With PBEsol, we obtain for the (110) facet of Ga2PBi (space group I-42d, No. 122) (slab thickness = 10.4 Å) an IP of 4.62 eV.